DFT results

## ordered W0.5Mo0.5S0.25Se1.75 (space group Pm)
PBE+D3(BJ) results
formation energy per atom: -0.66 eV atom⁻¹